First-principles data

formula, symmetry, case, theory, result
(010)-oriented Sr2SiO4 surface, "Fddd, no. 70", 12.7-Å-thick slab, r2SCAN, electron affinity 2.04 eV
Hf2Ge, "I4/mcm, no. 140", -, HSE06, DOS within ~0.4 eV of EF 0.263 states/eV per atom
ScZrCoGe2, "C2/m, no. 12", "Ti_Sc, 25% Ti substitution", r2SCAN, length of lattice vector a 9.982 Å; lattice constant b 3.936 Å; c 9.498 Å; average distance from the impurity site to the 12 nearest atoms 2.870 Å; volume change per atom -1.554 %
(100)-oriented SrCu2AsSb surface, "P4/nmm, no. 129", 6.6-Å-thick slab, r2SCAN+SOC, DOS within ~0.2 eV of EF 0.441 states/eV per atom
Fr2GeP2, "Ibam, no. 72", "Nb_Ge, 25% Nb substitution", r2SCAN, net μ_spin per cell 1 Bohr magnetons; highest spin moment of any atom 0.541 Bohr magnetons
InAl5P4Sb2, "P3m1, no. 156", "Al_Sb^0 (next to 1 Al and 3 In), 48-site supercell", HSE06, DOS within ~0.4 eV of EF 0.043 states/eV per atom
SnGeSi14C4, "Pm, no. 6", -, r2SCAN, average distance from Ge to its 4 nearest neighbors 2.090 Å; average distance from Sn to its 4 nearest neighbors 2.240 Å
(11-20)-oriented NiSnSb2 surface, "P3m1, no. 156", 6.1-Å-thick slab, PBEsol+DMFT, long-time d-shell moment in the paramagnet (maximum over sites) 0.168 Bohr magnetons; maximum equal-time d-shell moment 0.960 Bohr magnetons; effective mass enhancement 1.200
SrZrPd2, "P4/mmm, no. 123", "V_Zr^0, relative to the pure elements, supercell of 32 atoms", r2SCAN, ΔEf 2.73 eV
TiTa5C3, "R3, no. 146", "V_Ti^0, 36-site supercell", r2SCAN, average outward displacement of the defect's nearest neighbors 0.065 Å; maximum host-atom displacement 0.068 Å
(100)-oriented YbNi2P2 surface, "I4/mmm, no. 139", 11.5-Å-thick slab, r2SCAN+rVV10, workfunction 4.09 eV
Hf4FeCu3, "Pmmm, no. 47", "Cd_Cu (next to 4 Cu, 2 Fe and 8 Hf), 1 out of 12", PBEsol, substitutional energy 0.73 eV